Simulation summary

Hf2N2O (I4/mmm) | DFT-PBEsol | average volume per atom: 17 A^3/atom
ZrAg4 (I4/m) | DFT-HSE06 | average volume per atom: 18 A^3/atom
Hg2Zn3Se4Te (R3m), at 2 GPa | r2SCAN+D3(BJ) | average volume per atom: 25 A^3/atom
BaN2Se4SrTa2 (I4mm) | DFT-PBEsol | average volume per atom: 22 A^3/atom
CdPbSe4Sn2 (P2/m) | HISS | average volume per atom: 26 A^3/atom
La2SiZn (Pmc2_1) | MACE-MPA-0 (machine-learned potential) | average volume per atom: 27 A^3/atom
CaO6Pb2Pt (Cmmm), at 5 GPa | DFT-HSE06 | average volume per atom: 13 A^3/atom
AgMoTaW (Pm) | DFT (LDA) | average volume per atom: 16 A^3/atom